Simulation summary

formula, space group, functional, result
RbHgPuTe₃, P2₁/m, r²SCAN+rVV10, magnitude of the Hg quadrupole coupling constant 108 MHz; max. NQR freq. (Hg) 61.5 MHz
BaIr₂Zn₂, I4/mmm, DFT-r2SCAN, magnitude of the Ir quadrupole coupling constant 169 MHz; max. NQR freq. (Ir) 84.7 MHz
Y₃CuZn, Cmcm, DFT-r2SCAN, magnitude of the Zn quadrupole coupling constant 0.557 MHz; max. NQR freq. (Zn) 0.159 MHz